Simulation summary

BaSeI in #71 was studied in LDA (remark: doubtful), where its hole effective mass m<sub>h</sub>* harmonically averaged over directions equals 2.062 m₀.
Within SevenNet-0+D3(BJ) (machine-learned potential), LiSbS<sub>2</sub> in #62 is found to have a bulk elastic modulus of 35 GPa.
Within HISS, LuZrSbO<sub>6</sub> in #149 is found to have a calculated min. direct gap of 5.866 eV.
Within r²SCAN, GaN in #160 (-0.8% biaxial strain in the (0001) plane) is found to have an E(ε) − E(0) of 2.117 meV per atom and an average of the two in-plane principal stresses (tension taken as positive) of -3.779 GPa.